Computed values

compound	symmetry	method	net moment [μB/atom]
Cr2Te6V	C2/m	r2SCAN+rVV10	0.0